With r2SCAN, we obtain for NbVSnC (space group P-3m1) an elastic constant (C11) of 261 GPa, an elastic constant (C12) of 105 GPa, an elastic constant (C13) of 107 GPa, an elastic constant (C33) of 242 GPa, an elastic constant (C44) of 89.1 GPa and an elastic constant (C14) of -6.7 GPa.
With r2SCAN, we obtain for FeNi4Cu (space group Pmmm) a site moments (Fe) of 3.05 μB and a site moments (Cu) of 0.05 μB.
Calculations on BaCaMgSn2 (space group I-4m2) with r2SCAN yield a permittivity at 633 nm (ε1) of 8.9 and a permittivity at 633 nm (ε2) of 16.
With r2SCAN+U, we obtain for Rb3Ce(AsO4)2 (space group P-3m1) a magnetisation of 0.046 T.
With r2SCAN+rVV10, we obtain for BaAgAuSe2 (space group Cmme) a gap slope with pressure of -88.9 meV/GPa, a calculated gap slope with log volume of 4.73 eV, a calculated least direct gap slope with log volume of 4.14 eV and a hydrostatic bulk modulus of 53.2 GPa.
Calculations on HgInPSe (space group R3m) with r2SCAN+rVV10 yield a mean Bader basin volume (Hg) of 26.6 Å³, a mean Bader basin volume (In) of 21.7 Å³, a mean Bader basin volume (P) of 28.5 Å³ and a mean Bader basin volume (Se) of 31.2 Å³.
With r2SCAN+rVV10, we obtain for Tl3Ho3PaS8 (space group R-3m) a distance to the next valence band of its spin of 1.23 eV.
With r2SCAN+U, we obtain for MnFe7(PO4)8 (space group Pm) a hole mass (along a) of 10 m_e and a hole mass (along b) of 44 m_e.
Calculations on Na3AgO2 (space group Ibam) with r2SCAN yield a distance to the next valence band of 0.75 eV.
Calculations on KBi(SO4)Cl2 (space group P2_12_12_1) with r2SCAN yield a distance to the next valence band of 0.00 eV.
With r2SCAN+rVV10, we obtain for SrI2 (space group Pnma) a shear modulus of 9.4 GPa, a Young's modulus of 24.1 GPa, a Poisson ratio of 0.29, a density of 4.47 g/cm³, a hydrostatic bulk modulus of 18.7 GPa and a universal anisotropy index of 0.44. In the lab, SrI2 (Pbca) shows a density of 4.4 g/cm³ (298 K).
Calculations on CrGeMoO6 (space group P4_2nm) with r2SCAN+U yield a shear modulus of 130 GPa, a Young's modulus of 332 GPa, a Poisson ratio of 0.28, a density of 5.76 g/cm³, a hydrostatic bulk modulus of 248 GPa and a universal anisotropy index of 1.1.
With r2SCAN, we obtain for Ca2Au4Al3 (space group Cmce) an elastic constant (C11) of 123 GPa, an elastic constant (C12) of 54.9 GPa, an elastic constant (C13) of 83.9 GPa, an elastic constant (C22) of 137 GPa, an elastic constant (C23) of 72.8 GPa and an elastic constant (C33) of 124 GPa.
Calculations on NiSbO2 (space group R-3m) with r2SCAN+U yield a net magnetic moment of 0.00 μB/atom.
Calculations on CrZnAl2 (space group P4/mmm) with r2SCAN yield a plasma frequency of 5.98 eV, a rms Fermi velocity of 7.72 ×10⁵ m/s, a resistivity times mean free path of 11.0 ×10⁻¹⁶ Ω m², a lowest plasma frequency of 5.79 eV, a highest plasma frequency of 6.34 eV and a resistivity times mean free path along best axis of 10.2 ×10⁻¹⁶ Ω m².
With r2SCAN+U, we obtain for SrCrReO6 (space group P312) an electron mass (in the ab plane) of 3.3 m_e and an electron mass (along c) of 1.6 m_e.